Compound  Space group  Theory  Energy of formation ΔEf from a machine-learned interatomic potential [eV/atom]  ML-potential energy above hull E_hull (own composition excluded from the hull) [meV atom⁻¹]  Machine-learned force field (MLFF) pressure in the DFT-optimised unit cell [GPa]
Sr₂Ga₃  Cmcm  the learned potential PET-MAD (at r2SCAN's structures)  -0.573  0.0  -0.3